Computed values

[r2SCAN ΔSCF on HSE06 geometries] SiO2/strained-Si0.75Ge0.25(110) (in-plane lattice constant of Si), Si atom (bonded to 1 F at 1.61 Å, 2 Si at 2.34 to 2.35 Å and 1 Ge at 2.35 Å; bonded to the added F; 0.9 Å into the Si0.75Ge0.25 from the interface) at a Si dangling bond (backed by two Si and one Ge) with added F (charge 0; 0.3 Å into the Si0.75Ge0.25 from the interface) in a stack (remark: atoms' shifts narrowly missed their lab check; one small model of the interface; the frozen core made Si's shifts 12% too large in test molecules): Si 2p binding energy shift with respect to the same atom without the defect = 1.01 eV
[r2SCAN+rVV10] CoCp2 adsorbed on fluorinated rutile TiO2(110), with 5.2 terminal F and 5.2 bridging F per nm², coverage 0.87 per nm², intact (remark: a self-trapped state could be lower; the gap nearly closes, so it's sensitive to the cell and method; the surface is metastable, as it has a lower form): surface deformation energy = 0.58 eV, adsorbate contribution to the deformation energy = 0.29 eV, interaction energy of the strained adsorbate and surface in the distortion/interaction analysis = -3.63 eV, ΔEc,nl on adsorption (nonlocal dispersion term) = -0.49 eV
[r2SCAN+rVV10] bare β-Si3N4(0001), gain peak (mostly the antisymmetric deformation of CH3 bonded to N; the lower in wavenumber of 2 such) in the infrared difference spectrum (after less before, reacting groups only, field normal to the surface, 20 cm-1 line width) of the step SiMe3(NMe2) → SiMe3* + NMe2*, 1.5 nm² cell (remark: not checked against measurements; the product may have lower forms): ΔIIR gained per cell (equal-height single line) = 5.0 km/mol
[transition-state theory with Eckart tunneling on r2SCAN-D4//ωB97X-D3(BJ)] gas-phase abstraction Sc(MeCp)3 + CH3 → Sc(cyclo[C(CH2)CHCHCHCH])(MeCp)2 + CH4 (remark: not checked against measurements): log10 rate constant (cm3 molecule-1 s-1, 100 °C, high-P limit) = -15.8, log10 rate constant (cm3 molecule-1 s-1, 200 °C, high-P limit) = -15.3, log10 rate constant (cm3 molecule-1 s-1, 300 °C, high-P limit) = -15.0, log10 rate constant (cm3 molecule-1 s-1, 400 °C, high-P limit) = -14.7
[r2SCAN molecular dynamics] F/W(110) at a coverage of 7.1 atoms/nm², recoil ejection of WF from the surface, kick along the outward normal to the group WF as a whole with ligands that it shared with its neighbours, which has 10 W-W, 1 W-F and 1 F-W bonds to the surface and whose W lies 1.55 Å below the highest atom, 0.85 nm² cell at 0 K, one trajectory after a recoil of 11.99 eV: F_restoring on WF at t = 180.44 fs = 1.35 eV/Å, F_restoring on WF at t = 249.09 fs = 0.64 eV/Å
[DD-PBE0 on HSE06 geometries] monoclinic ZrO2 (P2_1/c, no. 14), manganese-on-zirconium substitution (Mn_Zr), charge +2, spin 1/2, about C1 symmetry, nucleus: O with 3 Zr at 2.06 to 2.14 Å, 5.3 Å from the atom with the most spin (remark: the ground state is unsure; may be spin-contaminated): ¹⁷O isotropic hyperfine coupling constant = 9.71 MHz, electron–nuclear dipolar coupling constant T for ¹⁷O (A∥ = A_iso + 2T) = 12.7 MHz, quadrupolar coupling constant χ of oxygen-17 = -0.69 MHz, spin-up minus spin-down electron count in the atom's Voronoi cell = -0.076 electrons
[HISS] interstitial Cu near the interface of SiO2 on Si(001) (model 2), 2.7 Å into the Si from interface 1, bonded to 1 O + 6 Si at charge +1, bonded to 1 O + 1 Si at charge -1 (remark: one site in one model; shallow levels aren't counted; includes a wider rearrangement of the stack; its depth differs with its charge): thermodynamically stable charge state with the Fermi level at the Si valence band maximum = 1 e, equilibrium charge state at EF = EC in Si = -1 e
[r2SCAN] amorphous In-Ga-O with In:Ga = 1:5, O atom (bonded to 1 In and 2 Ga; 2.90 Å from the defect) at an O vacancy holding one H (charge -1; as H on metal; the missing O was bonded to 1 In and 2 Ga; nearest metals Ga at 1.4 Å, Ga at 1.6 Å, In at 2.4 Å, Ga at 2.8 Å and Ga at 3.4 Å) (remark: such values missed their lab check; a learned potential made the glass; metals trap two of the electrons, and in HSE06 such forms are almost never as stable as charge +1): ¹⁷O quadrupolar coupling constant C_Q = 5.97 MHz, η (EFG) = 0.74
[r2SCAN+rVV10] V/GaSe monolayer with one upper-face Se monovacancy (one V atom, no substrate), at the transition state for passing through: deformation energy, E_def, of the 2D sheet = 3.16 eV
[PBEsol on r2SCAN geometries] an extra W atom in amorphous Zr2Al2O7, charge 0, mean over cells (remark: not checked against measurements; a learned potential made the glass; an electronic state is unsure; a lower path may be missing): barrier to diffuse 10 Å from its lowest-energy site = 3.53 eV
[G0W0@ωB97X-D3(BJ)//ωB97X-D3(BJ)] gaseous Sb(CF3)2, name: bis(trifluoromethyl)antimony (remark: not checked against measurements): negative of the energy of occupied level 13 relative to vacuum, counted from the highest, degenerate levels grouped = 23.4 eV, negative of the energy of occupied level 14 relative to vacuum, counted from the highest, degenerate levels grouped = 23.6 eV, negative of the energy of occupied level 15 relative to vacuum, counted from the highest, degenerate levels grouped = 38.1 eV, negative of the energy of occupied level 16 relative to vacuum, counted from the highest, degenerate levels grouped = 40.7 eV
[PBEsol on HSE06 geometries] diamond cubic Si, interstitial cobalt atom (Co_i), charge 0, spin 1/2, about D3d symmetry, nucleus: Co with 6 Si at 2.33 Å, part of the defect and with the most spin (remark: not HSE06's ground state; another electronic state than HSE06's; not a gapped ground state in this method): spin-up minus spin-down electron count in the atom's Voronoi cell = 0.406 electrons